DFT results

formula & case & method & remark & Bader charge of the reacting Ru atom at the transition state [e] & Bader charge of the reacting O atom at the transition state [e] & Bader charge of the reacting Hf atom at the transition state [e] & Bader charge of the reacting Cl atom at the transition state [e] \\
\hline
clean Ru(0001) & reaction [C3H7O]* + HfCl4 → Cl* + [C3H7O]HfCl3* at a full inhibitor layer of isopropanol (bound by iPrOH → C3H7O* + ½ H2; 3.8 per nm²), less one molecule per cell,, 1.57 nm² of surface per supercell & r2SCAN+rVV10 & an unconfirmed saddle & 0.08 & -1.19 & 2.23 & -0.58 \\